Computed values

compound & system & theory & remark & E$_{TS}$ (ref. neutral passivated site + h⁺ at the Si$_{0.75}$Ge$_{0.25}$ VBM) [eV] \\
\hline
a Si dangling bond (backed by two Si and one O) near the interface of SiO2 on Si0.75Ge0.25(001) strained to Si & 0.7 Å into the Si0.75Ge0.25 from interface 2, total charge +1, reaction: Si-H → bare Si + H on a nearby anion & r²SCAN & one path at one site in one model; the same calculation in HSE06 missed its lab check & 2.13 \\